Calculated properties

pristine C54 TiSi2(001), surface Ti atom (bonded to H and 8 Si, and to C of the adsorbate; 0.1 Å above the adsorbate-free surface's top heavy atom) beside intact adsorbed InMe3, surface coverage 0.64 nm⁻²
functional: r2SCAN ΔSCF on r2SCAN+rVV10 geometries
remark: its lab check passed, but had no case like this; the thin slab distorts; the surface is metastable, as it has a lower form; its calibration, in a metal, may not carry over; at best metastable, as a reacted form is lower
core-level Ti 2p3/2 binding energy (from the Fermi level, calibrated to one measured line): 454.14 eV

clean TiN(100), surface Ti atom (bonded to 5 N, and to C of the adsorbate; 0.1 Å below the adsorbate-free surface's top heavy atom) beside intact adsorbed GaMe3, surface coverage 0.86 nm⁻²
functional: PBEsol ΔSCF on r2SCAN+rVV10 geometries
remark: its lab check passed, but had no case like this; its calibration, in a metal, may not carry over
core-level Ti 2p3/2 binding energy (from the Fermi level, calibrated to one measured line): 454.82 eV